Calculated properties

- TaSbO4F2 (space group Ima2): r²SCAN net spin moment 0.0 Bohr magnetons per atom
- Sn2P2Se6 (space group Pc): r2SCAN+rVV10 net spin moment 0.0 Bohr magnetons per atom
- double perovskite Sr2CoReO6: PBE net spin moment 0.0 Bohr magnetons per atom
- BaPd(IO3)4 (space group P1): r²SCAN net spin moment 0.0 Bohr magnetons per atom
- B-type Nd2O3: r²SCAN (remark: 4f moments left out) net spin moment 0.0 Bohr magnetons per atom
- La2Co3 (space group Cmce): r²SCAN net spin moment 0.0 Bohr magnetons per atom
- Pd2PbBi (space group Cm): r²SCAN net spin moment 0.0 Bohr magnetons per atom
- SnBrF3 (space group P4/mbm): r2SCAN+rVV10 net spin moment 0.0 Bohr magnetons per atom
- SrSO4·H2O (space group C2/c): r2SCAN+rVV10 net spin moment 0.0 Bohr magnetons per atom
- CaCdO2 (space group I4_1/amd): HSE06 net spin moment 0.0 Bohr magnetons per atom
- Na2LiAs (space group F-43m): r2SCAN+rVV10 net spin moment 0.0 Bohr magnetons per atom
- PbB2O3F2 (space group P63cm): r2SCAN+rVV10 net spin moment 0.0 Bohr magnetons per atom
- AgAuBr2Cl2 (space group P21/c): rev-vdW-DF2 net spin moment 0.0 Bohr magnetons per atom
- NdIrCuGe2 (space group P4/nmm): PBE (remark: 4f moments left out) net spin moment 0.0 Bohr magnetons per atom
- LiMnCrBr6 (space group R3): r²SCAN net spin moment 0.0 Bohr magnetons per atom
- Na3Fe5O8 (space group P-4): r²SCAN net spin moment 0.2 Bohr magnetons per atom
- Y(BH4)H2 (space group P-3): PBE net spin moment 0.0 Bohr magnetons per atom
- BaCu2TiS4 (space group P2): r2SCAN+rVV10 net spin moment 0.0 Bohr magnetons per atom
- MgSiF6 (space group R-3): HSE06 net spin moment 0.0 Bohr magnetons per atom
- TlAuCl4 (space group C2/c): r2SCAN+rVV10 net spin moment 0.0 Bohr magnetons per atom
- ScBeSi2 (space group P4/nmm): PBE net spin moment 0.0 Bohr magnetons per atom
- CuCrZrSe4 (space group P4122): r2SCAN+rVV10 net spin moment 0.0 Bohr magnetons per atom
- CsTaSe3 (space group Pna2_1): r2SCAN+rVV10 net spin moment 0.0 Bohr magnetons per atom
- LuFe4Ge2 (space group Pnnm): PBE net spin moment 0.0 Bohr magnetons per atom
- Cs3FeCl5 (space group Cmcm): r2SCAN+U net spin moment 0.0 Bohr magnetons per atom
- Co(SCN)2 (space group P-1): r2SCAN+rVV10 net spin moment 0.0 Bohr magnetons per atom
- MgCoO3 (space group R-3): r²SCAN net spin moment 0.0 Bohr magnetons per atom
- NaLa2TaO6 (space group R-3): r2SCANh net spin moment 0.0 Bohr magnetons per atom
- Ta2Be2CN2 (space group R-3m): r²SCAN net spin moment 0.0 Bohr magnetons per atom
- Ba2FeRuO6 (space group P-6m2): r2SCAN+U net spin moment 0.0 Bohr magnetons per atom
- Ba2Ca2Sb2O (space group I4/mmm): r2SCAN+rVV10 net spin moment 0.0 Bohr magnetons per atom
- Bi2ZnSe4 (space group Fd-3m): r²SCAN net spin moment 0.0 Bohr magnetons per atom